Calculated properties

H-covered Ru(0001) (θ = 1 ML, fcc sites), C atom (bonded to F, and to 3 Ru of the surface) of intact adsorbed CF, coverage 0.99 per nm² by r2SCAN ΔSCF on r2SCAN+rVV10 geometries (remark: not checked against measurements; at best metastable, as a reacted form is lower; a bond of the surface opens) => E_B(C 1s) + Φ(adsorbate-free surface) − E_B(C 1s of C bonded to 4 H in gas-phase CH₄) -0.86 eV, carbon 1s chemical shift (initial-state part, relative to carbon bonded to 4 H in CH₄ vapour, after adding the work function of the surface without adsorbates) 4.29 eV, final-state (FS) term of the C 1s CLS (ref. C bound to 4 H in CH₄ gas, adsorbate-free surface WF added) -5.15 eV
Ir(111)/Si-terminated 3C-SiC(111) coincidence interface containing Ta, one solute atom per 0.77 nm², matched at 4:3 surface cells, rotated by 30°, SiC strained by 1.9% and 1.9% by GGA-PBEsol (remark: not checked against measurements; an idealized interface, with no sites tried inside the SiC) => ΔE_seg for the most stable segregation site, bulk Ir substitutional reference (negative = attractive) -0.28 eV
InGaZnO₄ (amorphous, quench rate = 270 K/ps), O atom (bonded to 1 In, 1 Ga and 2 Zn; 3.13 Å from the defect) at an O vacancy with one H 4.0 Å away (charge +1; as H on metal; the missing O was bonded to 1 In and 2 Zn; the metals nearest to the vacant site are Zn at 1.8 Å, In at 2.2 Å, Zn at 2.3 Å, In at 2.8 Å and Ga at 3.1 Å) by HSE06 on r2SCAN geometries (remark: such values missed their lab check; a learned potential made the glass; includes a lasting rearrangement of the glass) => ¹⁷O quadrupolar coupling constant C_Q 4.03 MHz
wurtzite AlN in P6₃mc, point defect Se_N, charge 0, spin 1/2, about Cs symmetry, nucleus: Al with 4 N at 1.86 to 1.90 Å, 4.96 Å from the atom with the most spin, mean of 2 alike by r2SCAN on HSE06 geometries (remark: the isotropic part lacks core polarization) => isotropic component of the aluminum-27 hyperfine interaction 41.6 MHz, b(²⁷Al) = (A_∥ − A_iso)/2 1.53 MHz
gaseous S(OiPr)2⁺, doublet, cation of: diisopropoxosulfur by ωB97X-D3(BJ) => energy of zero-point vibrations 5.417 eV
amorphous SnO2, one H2 molecule, at one cell's bottleneck, in a ring of 5 Sn and 5 O atoms, centred 1.66 Å from the nearest atom of the undisturbed glass, closest contact H to O 1.70 Å, at the transition state by r2SCAN+rVV10 (remark: a learned potential made the glass; for the intact gas, which may also react with the glass) => guest harm. vib. freq. (highest, glass fixed) 4100 1/cm, ω_harm of the guest (2nd highest mode, fixed host) 920 1/cm, rigid-host harmonic frequency ω of guest mode 3 (in descending order of frequency) 820 1/cm, harmonic vibrational frequency of the guest's 4th highest mode with the glass atoms frozen 620 1/cm, harmonic vibrational frequency of the guest's 5th highest mode with the glass atoms frozen 510 1/cm
gaseous ZnEt(NH2), name: amido(ethyl)zinc by binary-encounter-Bethe (BEB) theory on G0W0 levels//ωB97X-D3(BJ) (remark: not checked against measurements) => electron-impact total ionization cross section (TICS) at 10 eV 0.148 Å², electron-impact total ionization cross section (TICS) at 12 eV 0.686 Å², electron-impact total ionization cross section (TICS) at 15 eV 1.90 Å², electron-impact total ionization cross section (TICS) at 20 eV 4.34 Å², electron-impact total ionization cross section (TICS) at 30 eV 7.93 Å², electron-impact total ionization cross section (TICS) at 50 eV 11.0 Å²
amorphous In-Ga-Zn oxide (In:Ga:Zn = 2:1:3), In atom (bonded to 6 O; to 5 O without the defect; 3.92 Å from the defect) at interstitial H (charge -1; as H on metal; nearest metals Zn at 1.5 Å, Zn at 1.8 Å, Zn at 1.9 Å, Zn at 2.9 Å and Zn at 3.4 Å) by HSE06 on r2SCAN geometries (remark: such values missed their lab check, which had only other elements; a learned potential made the glass; usually not the lowest form at this charge; includes a lasting rearrangement of the glass) => ¹¹⁵In quadrupole coupling C_Q (eQV_zz/h) 321 MHz
amorphous gallium zinc oxide with an atomic Ga:Zn ratio of 1:2, Zn atom (bonded to 4 O at 1.93 to 1.96 Å), defect-free, quenched sample 7 by r2SCAN with semicore states (remark: such values missed their lab check; a learned potential made the glass) => C_Q(⁶⁷Zn) 8.6 MHz
third intermediate in the aqueous cleavage of the B-O bond of B(OH)F-OSi(OH)3 (a cluster model of borosilicate glass) by water (helped by H3PO4), 3 further explicit waters, etchant at 1 mol/L, associative path; at this point: adduct by ωB97M-V/SMD//B3LYP-D4 => Wiberg index of the scissile B–O bond to the leaving group 0.57, intrinsic atomic orbital partial charge on the central boron atom 0.97 e, charge of the departing O atom in the intrinsic atomic orbital basis -0.79 e
cleavage of the Si–O bond of Si(OH)₃-OH by F⁻ in water, 4 further explicit waters, etchant at 1 mol/L, associative path by r2SCAN-D4/SMD//B3LYP-D4 (remark: this method missed its lab check; the change with temperature is unreliable) => log10 of the per-bond transition state theory rate in s⁻¹ at 80 °C in 1 M etchant 2.7
wurtzite GaN co-doped with Li (8.33% of cation sites) and Hf (16.7% of cation sites), stress-free, one quasi-random Ga36Hf8Li4N48 cell by LDA (remark: the same calculation in HSE06 missed its lab check) => calculated energy gap (counting any defect levels) 1.3 eV
amorphous indium zinc oxide with an atomic In:Zn ratio of 1:3, O atom (neighbours Zn at 1.95 Å (which has 4 O), Zn at 2.03 Å (5 O), Zn at 2.11 Å (4 O), In at 2.19 Å (5 O); 1.75 Å from the defect) at an O vacancy (charge +2; the missing O was bonded to 1 In and 2 Zn; nearest metals Zn at 2.2 Å, In at 2.2 Å, Zn at 2.2 Å, Zn at 2.5 Å and Zn at 2.8 Å) by LAK on r2SCAN geometries (remark: such values missed their lab check; a learned potential made the glass; the sign means little, as η is near 1) => ¹⁷O quadrupolar coupling constant C_Q 2.75 MHz, electric field gradient asymmetry parameter 0.96
gas-phase abstraction MoCp2Cl2 + SiH3 → MoCp2Cl + SiH3Cl by PBE0-D3(BJ) on a saddle from the learned potential OrbMol-v2 (remark: not checked against measurements; DFT didn't confirm this saddle) => electronic energy of the doublet transition state relative to the separated reactants 10.5 kJ mol⁻¹
exchange reaction CuCl(g) + GeH₄(g) → CuH(g) + GeH₃Cl(g) by transition-state theory with Eckart tunneling on r2SCAN-D4//ωB97X-D3(BJ) (remark: not checked against measurements) => common logarithm of the high-pressure limiting rate coefficient in cm³ molecule⁻¹ s⁻¹ at 100 °C -15.6, common logarithm of the high-pressure limiting rate coefficient in cm³ molecule⁻¹ s⁻¹ at 200 °C -14.2, common logarithm of the high-pressure limiting rate coefficient in cm³ molecule⁻¹ s⁻¹ at 300 °C -13.3, common logarithm of the high-pressure limiting rate coefficient in cm³ molecule⁻¹ s⁻¹ at 400 °C -12.6
tetragonal IrO₂ in P4₂/mnm, rhenium diffusion via vacancies, on Ir's site, paired with a vacancy of Ir by RPBE on r2SCAN geometries (remark: not checked against measurements; a lower path may be missing; activation energies built on it missed their lab check) => activation energy for migration in three dimensions 4.93 eV, energy of the highest solute–vacancy exchange transition state above the lowest-energy solute–vacancy pair 4.83 eV
MgO in Fm-3m, B on Mg's site next to Ti on Mg's site, charge +1, spin 1, about C1 symmetry, nucleus: O with 5 Mg at 2.08 to 2.12 Å and 1 Ti at 2.18 Å, 2.18 Å from the atom with the most spin by PBEsol on HSE06 geometries => ¹⁷O Fermi contact term -2.55 MHz, ¹⁷O dipolar hyperfine coupling T (A∥ = a_iso + 2T) -2.60 MHz, e²qQ/h for ¹⁷O 0.66 MHz, spin density integrated over the atom's Voronoi cell 0.043 electrons
one H2S molecule on free-standing monolayer 1H-MoS2 with a hole of one ring (three Mo and three S columns), dissociated and chemisorbed by rev-vdW-DF2 on r2SCAN+rVV10 geometries (remark: one such state, which may not be the lowest) => max. antiparallel local moment (PAW sphere, absolute value) 1.17 μB, maximum local moment magnitude, PAW-sphere integrated 1.17 μB
amorphous In2O3, 12 non-hydroxyl O atoms (those within 4 Å of the defect) at interstitial H (charge +1; as a hydroxyl; nearest metals In at 2.6 Å, In at 2.6 Å, In at 2.6 Å, In at 2.7 Å and In at 2.8 Å) by r²SCAN (remark: not checked against measurements; a learned potential made the glass; without the cell's charged background, about 0.2 eV higher per unit of positive charge) => average initial-state O 1s BE shift vs. the same atoms in the defect-free cell 0.13 eV
aqueous cleavage, by acid hydrolysis with H₃O⁺, of the Zr-O bond of Zr(OSiH₃)₂(OH)-OSiH₃ in a cluster model of zirconium silicate, 3 further explicit waters, etchant at 1 mol/L, hydrolysis by PBE0-D3(BJ)/SMD//B3LYP-D4 (remark: this method missed its lab check; the change with temperature is unreliable; the metal has fewer neighbors than in many solids, so may react far more easily than its film; the metal may hold too few waters; ωB97M-V's barriers on metals are below measured ones; forms with a further bridge, which can be much lower, were left out) => log10 of the per-bond transition state theory rate in s⁻¹ at 80 °C in 1 M etchant 5.0, log10 of the per-bond transition state theory rate in s⁻¹ at 160 °C in 1 M etchant 6.6
monoclinic YAl₃N₄ in Cm, point defect Gd_Y, an ordered alloy by HSE06 (remark: this charge state isn't settled) => nearest-neighbor Gd-N distance (charge state +1) 2.12 Å, magnitude of the Gd displacement from its lattice site for defect charge +1 0.14 Å, nearest-neighbor Gd-N distance (charge state 0) 2.15 Å, magnitude of the Gd displacement from its lattice site for defect charge 0 0.01 Å
AlP (F-43m) with O on 3.12% of the P sites (7.6×10²⁰ cm⁻³), periodic array of neutral dopants, at the undoped r2SCAN lattice, site symmetry 3m, no spin-orbit coupling by r²SCAN (remark: not checked against measurements) => magnetic moment per dopant atom 1 μB, magnetisation projected onto the O atom 0.06 μB, spin moment on the atoms adjacent to O 0.17 μB
OH⁻-mediated Ge–Si bond breaking with N(CH₃)₄⁺ participation in the SiGe model compound GeH₃-SiH₃ in water, 3 further explicit waters, etchant at 1 mol/L, its parts already together, direct path with no adduct by ωB97M-V/SMD//B3LYP-D4 (remark: this method missed its lab check; ωB97M-V's barriers for Ge and SiGe are far above those from measured etch rates) => gas-phase ΔE_el part of the activation Gibbs energy at 25 °C 34.8 kJ mol⁻¹, continuum solvation term of the activation Gibbs energy ΔG‡ at 25 °C 31.6 kJ mol⁻¹, ΔZPE‡ at 25 °C -5.6 kJ mol⁻¹, thermal enthalpy part of the Gibbs energy barrier at 25 °C 1.1 kJ mol⁻¹, entropic contribution (−TΔS‡) to the Gibbs free energy of activation at 25 °C 46.4 kJ mol⁻¹
transition state of the gas-phase ligand exchange MoCp2Cl2 + AlH3 → MoHCpCl2 + AlH2Cp, singlet path, step 1 of 2 by ωB97X-D3(BJ) => imaginary frequency magnitude 302 1/cm, overall charge on the first reactant's atoms by Hirshfeld (stockholder) partitioning 0.21 e
AuAl2 in Fm-3m, Nb on Au's site, rich limits set by the pure elements or spontaneous vacancies, ignoring other compounds by RPBE on r2SCAN geometries (remark: not checked against measurements) => heat of solution of bulk niobium at the Au-rich limit 3.56 eV, heat of solution of bulk niobium at the Al-rich limit 2.31 eV
hydrogen interstitial (H_i) in the vicinity of the SiO₂–4H-SiC(112̄0) interface, 6.8 Å into the 4H-SiC from interface 1, bonded to 1 C + 1 Si at charge +1, bonded to 4 Si at charge -1 by TASK (remark: one site in one model; a metastable level in HSE06; its depth differs with its charge; the same calculation in HSE06 missed its lab check) => 0/-1 CTL referenced to the 4H-SiC VBM 0.75 eV
pristine GaN (101̄0) facet, C atom (bonded to 3 H and Al; one of 2 alike) of intact adsorbed AlMe2Cl, coverage 1.01 per nm² by r2SCAN+rVV10 (remark: at best metastable, as a reacted form is lower) => d_min(C–H) 1.09 Å, C-H bond length (max) 1.10 Å, bond length d(C-Al) 1.96 Å, z coordinate relative to the highest non-hydrogen atom of the slab without adsorbate 2.6 Å
amorphous Ga-Zn oxide (Ga:Zn = 5:1), Ga atom (bonded to 5 O at 1.87 to 1.95 Å), defect-free, quenched sample 7 by LAK on r2SCAN geometries (remark: such values missed their lab check; a learned potential made the glass) => ⁷¹Ga quadrupolar coupling constant C_Q 24.3 MHz
OH⁻-induced rupture of the Ge–Ge bond in the model germanium cluster Ge(GeH₃)₃-GeH₃ in water with N(CH₃)₄⁺ present, 3 further explicit waters, etchant at 1 mol/L, its parts already together, direct path with no adduct by r2SCAN-D4/SMD//B3LYP-D4 (remark: this method missed its lab check) => G_rel of the reactant complex (RC) at 25 °C, with the infinitely separated reactants set to zero 25.3 kJ mol⁻¹, Gibbs energy with respect to the infinitely separated reactants of the intermediate with the bond cleaved and a new group attached to the centre at 25 °C 90.5 kJ mol⁻¹, G_rel of the 2nd TS (H transfer, 25 °C, reference: reactants at infinite separation) 98.5 kJ mol⁻¹, free energy of the product complex with respect to the isolated reactants at 25 °C 42.3 kJ mol⁻¹
sinoite (Si₂N₂O), (B_Si + Al_Si) complex, charge -1, spin 1/2, about C1 symmetry, nucleus: Al with 1 O at 1.71 Å and 3 N at 1.80 to 1.90 Å, part of the defect, 1.9 Å from the atom with the most spin by r2SCAN on HSE06 geometries (remark: the sign means little, as η is near 1) => aluminum-27 nuclear quadrupole coupling eQV_zz/h 5.05 MHz
amorphous gallium zinc oxide with an atomic Ga:Zn ratio of 1:1, Zn atom (bonded to 4 O; 3.74 Å from the defect) at an O vacancy (charge 0; the missing O was bonded to 1 Ga and 3 Zn; nearest metals Zn at 1.5 Å, Zn at 1.6 Å, Zn at 1.9 Å, Ga at 1.9 Å and Zn at 3.7 Å) by LAK on r2SCAN geometries (remark: such values missed their lab check; a learned potential made the glass) => C_Q(⁶⁷Zn) 32.2 MHz
TS2 for H₃PO₄-assisted Si–O hydrolysis of Si(OSiH₃)₂(OH)-OH (SiO₂ cluster model) in water, 3 further explicit waters, etchant at 1 mol/L, associative path; at this point: Si-O breaks and 2 H transfers by B3LYP-D4/C-PCM => Si(central)–O(leaving) bond length 1.809 Å, imaginary frequency magnitude 598 1/cm